Calculated properties

HSE06 run on Rh2Ni5Al7 in P2/m, monoclinic, neutral vacancy on the Al sublattice (V_Al) (site 2 of 4), 28 atoms per supercell, pure elements as reference (remark: doubtful: it includes the strain energy of another functional's geometry) finished: E_form = 2.84 eV
MS-PBEl run on Mg3Y3Ir2Zn in P31m, trigonal, neutral vacancy on the Y sublattice (V_Y), 27 atoms per supercell, pure elements as reference (remark: doubtful: it includes the strain energy of another functional's geometry) finished: E_form = 1.62 eV
r²SCAN+D3(BJ)-ATM run on CaMgZn2Al2 in P-3m1, trigonal, neutral vacancy on the Zn sublattice (V_Zn), 36 atoms per supercell, pure elements as reference finished: E_form = 1.32 eV
r2SCAN run on Ba3ZrTa2O9 in P4/mmm, tetragonal, neutral interstitial Zr (Zr_i), 30 atoms per supercell, pure elements as reference finished: E_form = 7.35 eV